DFT results

Formula & System & Functional & Remark & Solute-induced increase in specific grain boundary resistance [fΩ m²] & Area-normalized resistance [fΩ m²] & R̄ [%] & Ballistic Landauer conductance per unit area [×10¹⁵ S/m²] \\
\hline
N in bcc W (at the Σ13 (510)[001] STGB) & interstitial solute, 3.91×10¹⁴ atoms/cm² & LAK + Landauer transport & the same calculation in r2SCAN missed its lab check on pure metals' clean boundaries; the solute changed the boundary's structure; may not be converged & 0.848 & 1.71 & 57.0 & 0.3343 \\
copper impurity at the Σ5 (310)[001] symmetric tilt boundary in fcc iridium & replacing Ir, 4.28 solute atoms per nm² & LAK + Landauer transport & the same calculation in r2SCAN missed its lab check on pure metals' clean boundaries; may not be converged & -0.048 & 0.772 & 60.9 & 0.7886 \\
Sn substituting for Ni at the Σ9 (221)[1-10] symmetric tilt grain boundary in CsCl-type NiAl & 4.06 solute atoms per nm² & r2SCAN + Landauer transport & this method missed its lab check on pure metals' clean boundaries; a lower structure may exist; may not be converged & 0.23 & 1.35 & 58.7 & 0.4365 \\